{"formula": "w-aluminum nitride", "case": "Co-on-Al substitution, charge 0, spin 2, about Cs symmetry, nucleus: Co with 4 N at 1.93 to 1.96 Å, part of the defect and with the most spin", "xc": "PBEsol on HSE06 geometries", "remark": "transition-metal guests' couplings missed their lab check; not a gapped ground state in this method; the orbital term is left out, and may be large", "⁵⁹Co Fermi contact coupling constant [MHz]": -91.0, "axial part (A∥ − A_iso)/2 of the ⁵⁹Co hyperfine coupling [MHz]": 8.26}
{"formula": "Si2N2O", "sg": "Cmc21", "case": "Co on Si's site, charge -2, spin 3/2, about C1 symmetry, nucleus: Co with 1 O at 1.87 Å and 3 N at 1.95 to 1.96 Å, part of the defect and with the most spin", "xc": "HSE", "remark": "transition-metal guests' couplings missed their lab check; the orbital term is left out, and may be large", "⁵⁹Co Fermi contact coupling constant [MHz]": -129, "axial part (A∥ − A_iso)/2 of the ⁵⁹Co hyperfine coupling [MHz]": 23.4}
{"formula": "tetragonal hafnium silicate", "sg": "I41/amd", "case": "Co-on-Hf substitution, charge -2, spin 3/2, about Cs symmetry, nucleus: Co with 6 O at 2.05 to 2.33 Å, part of the defect and with the most spin", "xc": "r2SCAN on HSE06 geometries", "remark": "transition-metal guests' couplings missed their lab check; the orbital term is left out, and may be large; in a test radical the isotropic part was over 25% off the all-electron value", "⁵⁹Co Fermi contact coupling constant [MHz]": -156, "axial part (A∥ − A_iso)/2 of the ⁵⁹Co hyperfine coupling [MHz]": -11.9}